{"formula": "Si (Fd-3m) with Ge on 1.85% of the Si sites (9.2×10²⁰ cm⁻³)", "case": "periodic array of neutral dopants, at the undoped r2SCAN lattice, no spin-orbit coupling", "xc": "HSE06 on r2SCAN geometries", "remark": "not checked against measurements", "band velocity relative to the undoped band's (corrected for the array's band folding, conduction band, at the level that one electron per dopant would reach)": 1, "spectral weight kept by the unfolded band (conduction band, at the level that one electron per dopant would reach) [%]": 100, "share of the band on Ge (conduction band, at the level that one electron per dopant would reach) [%]": 2.1, "share of the band on the replaced atom before doping (conduction band, at the level that one electron per dopant would reach) [%]": 1.9}
{"formula": "C-doped SiGe (F-43m, 6.25% of Ge sites substituted, 1.5×10²¹ cm⁻³)", "case": "neutral dopants arranged periodically in an ordered alloy, fixed undoped r2SCAN cell, without spin-orbit interaction", "xc": "LAK on r2SCAN geometries", "remark": "not checked against measurements", "band velocity relative to the undoped band's (corrected for the array's band folding, conduction band, at the level that one electron per dopant would reach)": 0.95, "spectral weight kept by the unfolded band (conduction band, at the level that one electron per dopant would reach) [%]": 85, "share of the band on C (conduction band, at the level that one electron per dopant would reach) [%]": 3.4, "share of the band on the replaced atom before doping (conduction band, at the level that one electron per dopant would reach) [%]": 3.3}
{"formula": "1.85 at.% As-substituted Si (Fd-3m, impurity density 9.2×10²⁰ cm⁻³)", "case": "periodic dopants in the neutral charge state, lattice vectors of the r2SCAN-relaxed undoped host, spin-orbit effects omitted", "xc": "HSE06 on r2SCAN geometries", "remark": "not checked against measurements", "band velocity relative to the undoped band's (corrected for the array's band folding, at the Fermi surface)": 0.99, "spectral weight kept by the unfolded band (at the Fermi surface) [%]": 96, "share of the band on As (at the Fermi surface) [%]": 4.7, "share of the band on the replaced atom before doping (at the Fermi surface) [%]": 1.9}
{"formula": "C-doped SiGe (F-43m, 2.2×10²⁰ cm⁻³, 0.926% of Ge sites substituted)", "case": "neutral dopants arranged periodically in an ordered alloy, fixed undoped r2SCAN cell, without spin-orbit interaction", "xc": "TASK on r2SCAN geometries", "remark": "not checked against measurements", "band velocity relative to the undoped band's (corrected for the array's band folding, conduction band, at the level that one electron per dopant would reach)": 0.98, "spectral weight kept by the unfolded band (conduction band, at the level that one electron per dopant would reach) [%]": 94, "share of the band on C (conduction band, at the level that one electron per dopant would reach) [%]": 0.4, "share of the band on the replaced atom before doping (conduction band, at the level that one electron per dopant would reach) [%]": 0.5}
{"formula": "Si3Ge:Sn (P-4m2, 12.5% of Ge sites, [Sn] = 1.5×10²¹ cm⁻³)", "case": "neutral dopants arranged periodically in an ordered alloy, fixed undoped r2SCAN cell, without spin-orbit interaction", "xc": "LAK on r2SCAN geometries", "remark": "not checked against measurements", "band velocity relative to the undoped band's (corrected for the array's band folding, conduction band, at the level that one electron per dopant would reach)": 1, "spectral weight kept by the unfolded band (conduction band, at the level that one electron per dopant would reach) [%]": 98, "share of the band on Sn (conduction band, at the level that one electron per dopant would reach) [%]": 4.8, "share of the band on the replaced atom before doping (conduction band, at the level that one electron per dopant would reach) [%]": 4.4}
{"formula": "SnO2 (P42/mnm) with Si on 4.17% of the Sn sites (1.1×10²¹ cm⁻³)", "case": "periodic array of neutral dopants, at the undoped r2SCAN lattice, no spin-orbit coupling", "xc": "TASK on r2SCAN geometries", "remark": "not checked against measurements", "band velocity relative to the undoped band's (corrected for the array's band folding, conduction band, at the level that one electron per dopant would reach)": 0.99, "spectral weight kept by the unfolded band (conduction band, at the level that one electron per dopant would reach) [%]": 98, "share of the band on Si (conduction band, at the level that one electron per dopant would reach) [%]": 0.8, "share of the band on the replaced atom before doping (conduction band, at the level that one electron per dopant would reach) [%]": 2.3}
{"formula": "Pb-doped SiGe (F-43m, 6.25% of Ge sites substituted, 1.5×10²¹ cm⁻³)", "case": "neutral dopants arranged periodically in an ordered alloy, fixed undoped r2SCAN cell, without spin-orbit interaction", "xc": "LAK on r2SCAN geometries", "remark": "not checked against measurements", "band velocity relative to the undoped band's (corrected for the array's band folding, conduction band, at the level that one electron per dopant would reach)": 1.01, "spectral weight kept by the unfolded band (conduction band, at the level that one electron per dopant would reach) [%]": 95, "share of the band on Pb (conduction band, at the level that one electron per dopant would reach) [%]": 4.3, "share of the band on the replaced atom before doping (conduction band, at the level that one electron per dopant would reach) [%]": 3.3}
{"formula": "Si (Fd-3m) with As on 3.12% of the Si sites (1.5×10²¹ cm⁻³)", "case": "periodic array of neutral dopants, at the undoped r2SCAN lattice, no spin-orbit coupling", "xc": "r²SCAN", "remark": "not checked against measurements", "band velocity relative to the undoped band's (corrected for the array's band folding, at the Fermi surface)": 0.99, "spectral weight kept by the unfolded band (at the Fermi surface) [%]": 89, "share of the band on As (at the Fermi surface) [%]": 6.8, "share of the band on the replaced atom before doping (at the Fermi surface) [%]": 3.1}
{"formula": "ZnO (hexagonal, P63mc) with 6.25% Hf occupancy on the Zn site (2.6×10²¹ cm⁻³)", "case": "periodic dopants in the neutral charge state, lattice vectors of the r2SCAN-relaxed undoped host, spin-orbit effects omitted", "xc": "HSE06 on r2SCAN geometries", "remark": "not checked against measurements", "band velocity relative to the undoped band's (corrected for the array's band folding, at the Fermi surface)": 1.03, "spectral weight kept by the unfolded band (at the Fermi surface) [%]": 92, "share of the band on Hf (at the Fermi surface) [%]": 3.4, "share of the band on the replaced atom before doping (at the Fermi surface) [%]": 2.6}
{"formula": "0.463 at.% Sn-substituted Si (Fd-3m, impurity density 2.3×10²⁰ cm⁻³)", "case": "periodic dopants in the neutral charge state, lattice vectors of the r2SCAN-relaxed undoped host, spin-orbit effects omitted", "xc": "LAK on r2SCAN geometries", "remark": "not checked against measurements", "band velocity relative to the undoped band's (corrected for the array's band folding, conduction band, at the level that one electron per dopant would reach)": 1, "spectral weight kept by the unfolded band (conduction band, at the level that one electron per dopant would reach) [%]": 99, "share of the band on Sn (conduction band, at the level that one electron per dopant would reach) [%]": 0.7, "share of the band on the replaced atom before doping (conduction band, at the level that one electron per dopant would reach) [%]": 0.5}
{"formula": "7.6×10²⁰ cm⁻³ N-doped SiC (polytype 3C, F-43m, C-site dopant fraction 1.56%)", "case": "periodic dopants in the neutral charge state, lattice vectors of the r2SCAN-relaxed undoped host, spin-orbit effects omitted", "xc": "LAK on r2SCAN geometries", "remark": "not checked against measurements", "band velocity relative to the undoped band's (corrected for the array's band folding, at the Fermi surface)": 1, "spectral weight kept by the unfolded band (at the Fermi surface) [%]": 96, "share of the band on N (at the Fermi surface) [%]": 1.3, "share of the band on the replaced atom before doping (at the Fermi surface) [%]": 0.4}
{"formula": "In2O3 (Ia-3) with W on 6.25% of the In sites (1.9×10²¹ cm⁻³)", "case": "periodic array of neutral dopants, site beside 6 O, at the undoped r2SCAN lattice, site symmetry 2, no spin-orbit coupling", "xc": "HSE06 on r2SCAN geometries", "remark": "not checked against measurements; another form is close in energy, and other methods may prefer it", "band velocity relative to the undoped band's (corrected for the array's band folding, at the Fermi surface)": 0.98, "spectral weight kept by the unfolded band (at the Fermi surface) [%]": 90, "share of the band on W (at the Fermi surface) [%]": 5.2, "share of the band on the replaced atom before doping (at the Fermi surface) [%]": 3.2}
{"formula": "Ge-doped InP (F-43m, 6.25% of P sites substituted, 1.2×10²¹ cm⁻³)", "case": "non-SOC calculation, ordered array of charge-neutral dopants, undoped r2SCAN+rVV10 cell parameters", "xc": "LAK on r2SCAN geometries", "remark": "not checked against measurements; the mass is rough, as the band is strongly mixed", "band velocity relative to the undoped band's (corrected for the array's band folding, at the Fermi surface)": 1.03}
{"formula": "3C-SiC (F-43m) with Ge on 3.12% of the Si sites (1.5×10²¹ cm⁻³)", "case": "periodic array of neutral dopants, at the undoped r2SCAN lattice, no spin-orbit coupling", "xc": "r²SCAN", "remark": "not checked against measurements", "band velocity relative to the undoped band's (corrected for the array's band folding, conduction band, at the level that one electron per dopant would reach)": 1, "spectral weight kept by the unfolded band (conduction band, at the level that one electron per dopant would reach) [%]": 99, "share of the band on Ge (conduction band, at the level that one electron per dopant would reach) [%]": 2.3, "share of the band on the replaced atom before doping (conduction band, at the level that one electron per dopant would reach) [%]": 2.3}
{"formula": "3C-SiC (F-43m) with Bi on 3.12% of the Si sites (1.5×10²¹ cm⁻³)", "case": "periodic array of neutral dopants, at the undoped r2SCAN lattice, no spin-orbit coupling", "xc": "r²SCAN", "remark": "not checked against measurements", "band velocity relative to the undoped band's (corrected for the array's band folding, at the Fermi surface)": 0.98, "spectral weight kept by the unfolded band (at the Fermi surface) [%]": 97, "share of the band on Bi (at the Fermi surface) [%]": 4.7, "share of the band on the replaced atom before doping (at the Fermi surface) [%]": 2.3}
{"formula": "Si-doped InP (F-43m, 3.1×10²⁰ cm⁻³, 1.56% of P sites substituted)", "case": "non-SOC calculation, ordered array of charge-neutral dopants, undoped r2SCAN+rVV10 cell parameters", "xc": "TASK on r2SCAN geometries", "remark": "not checked against measurements", "band velocity relative to the undoped band's (corrected for the array's band folding, at the Fermi surface)": 0.89, "spectral weight kept by the unfolded band (at the Fermi surface) [%]": 73, "share of the band on Si (at the Fermi surface) [%]": 6.6, "share of the band on the replaced atom before doping (at the Fermi surface) [%]": 1.2}
{"formula": "In2O3 (Ia-3) with Lu on 3.12% of the In sites (9.5×10²⁰ cm⁻³)", "case": "periodic array of neutral dopants, site beside 6 O, at the undoped r2SCAN lattice, site symmetry 2, no spin-orbit coupling", "xc": "TASK on r2SCAN geometries", "remark": "not checked against measurements; another form is close in energy, and other methods may prefer it", "band velocity relative to the undoped band's (corrected for the array's band folding, conduction band, at the level that one electron per dopant would reach)": 0.98, "spectral weight kept by the unfolded band (conduction band, at the level that one electron per dopant would reach) [%]": 98, "share of the band on Lu (conduction band, at the level that one electron per dopant would reach) [%]": 0.5, "share of the band on the replaced atom before doping (conduction band, at the level that one electron per dopant would reach) [%]": 1.7}
{"formula": "Sb-doped SiGe (F-43m, 8.7×10²⁰ cm⁻³, 3.7% of Si sites substituted)", "case": "neutral dopants arranged periodically in an ordered alloy, fixed undoped r2SCAN cell, without spin-orbit interaction", "xc": "TASK on r2SCAN geometries", "remark": "not checked against measurements", "band velocity relative to the undoped band's (corrected for the array's band folding, at the Fermi surface)": 0.99, "spectral weight kept by the unfolded band (at the Fermi surface) [%]": 99, "share of the band on Sb (at the Fermi surface) [%]": 4.9, "share of the band on the replaced atom before doping (at the Fermi surface) [%]": 1.7}
{"formula": "Ge-doped InP (F-43m, 6.1×10²⁰ cm⁻³, 3.12% of P sites substituted)", "case": "non-SOC calculation, ordered array of charge-neutral dopants, undoped r2SCAN+rVV10 cell parameters", "xc": "HSE06 on r2SCAN geometries", "remark": "not checked against measurements; the mass is rough, as the band is strongly mixed", "band velocity relative to the undoped band's (corrected for the array's band folding, at the Fermi surface)": 1}
{"formula": "bulk SnO2 (P42/mnm) in which Cl substitutes for 3.12 mol% of the O (dopant density 1.7×10²¹ cm⁻³)", "case": "ordered neutral dopants, lattice constants fixed at pristine r2SCAN values, dopant site symmetry mm2, SOC neglected", "xc": "LAK on r2SCAN geometries", "remark": "not checked against measurements; another form is close in energy, and other methods may prefer it", "band velocity relative to the undoped band's (corrected for the array's band folding, at the Fermi surface)": 0.97, "spectral weight kept by the unfolded band (at the Fermi surface) [%]": 96, "share of the band on Cl (at the Fermi surface) [%]": 1.8, "share of the band on the replaced atom before doping (at the Fermi surface) [%]": 1.4}
{"formula": "4H-SiC (P63mc) doped with boron to 1.0×10²¹ cm⁻³ (2.08% of the silicon sites)", "case": "periodically repeated neutral dopants, h site coordinated by 4 C, r2SCAN lattice constants of the pristine host, site symmetry 3m, no SOC", "xc": "LAK on r2SCAN geometries", "remark": "not checked against measurements; another form is close in energy, and other methods may prefer it", "band velocity relative to the undoped band's (corrected for the array's band folding, at the Fermi surface)": 0.99, "spectral weight kept by the unfolded band (at the Fermi surface) [%]": 91, "share of the band on B (at the Fermi surface) [%]": 1.6, "share of the band on the replaced atom before doping (at the Fermi surface) [%]": 0.6}
{"formula": "ZnO (hexagonal, P63mc) with 2.78% Br occupancy on the O site (1.2×10²¹ cm⁻³)", "case": "periodic dopants in the neutral charge state, lattice vectors of the r2SCAN-relaxed undoped host, spin-orbit effects omitted", "xc": "r²SCAN", "remark": "not checked against measurements", "band velocity relative to the undoped band's (corrected for the array's band folding, at the Fermi surface)": 1, "spectral weight kept by the unfolded band (at the Fermi surface) [%]": 96, "share of the band on Br (at the Fermi surface) [%]": 1.2, "share of the band on the replaced atom before doping (at the Fermi surface) [%]": 1.6}
{"formula": "ZnO (hexagonal, P63mc) with 6.25% B occupancy on the Zn site (2.6×10²¹ cm⁻³)", "case": "periodic dopants in the neutral charge state, lattice vectors of the r2SCAN-relaxed undoped host, spin-orbit effects omitted", "xc": "HSE06 on r2SCAN geometries", "remark": "not checked against measurements; the mass is rough, as the band is strongly mixed", "band velocity relative to the undoped band's (corrected for the array's band folding, at the Fermi surface)": 0.87}
{"formula": "2H-MoS2 (P63/mmc) with As on 1% of the S sites (3.7×10²⁰ cm⁻³)", "case": "bulk layered crystal, periodic array of neutral dopants, at the undoped r2SCAN+rVV10 lattice, no spin-orbit coupling", "xc": "LAK on r2SCAN+rVV10 geometries", "remark": "not checked against measurements", "band velocity relative to the undoped band's (corrected for the array's band folding, at the Fermi surface)": 0.97, "spectral weight kept by the unfolded band (at the Fermi surface) [%]": 91, "share of the band on As (at the Fermi surface) [%]": 2.0, "share of the band on the replaced atom before doping (at the Fermi surface) [%]": 0.3}